First-principles data

Ni4CoSc5 (P4/mmm), (110) facet, 8.8 Å thin film / PBEsol / electron work function: 3.6 eV
SnSb3Te6, I replacing Te (site 3 of 6) in a sheet, site fraction 1/12 / PBEsol (remark: doubtful) / electron work function: 4.8 eV
Cu8As (I4/mmm), (100) facet, 7.7 Å thin film / LDA / electron work function: 4.6 eV
NbRh2Al3 (P4/mmm), (110) surface, 8.3 Å film / r2SCAN+SOC / electron work function: 4.5 eV